Simulation summary

tetragonal BaAl<sub>2</sub>S<sub>4</sub> (space group I422) was studied in PET-OMat-S (machine-learned potential), where its incompressibility equals 32 GPa.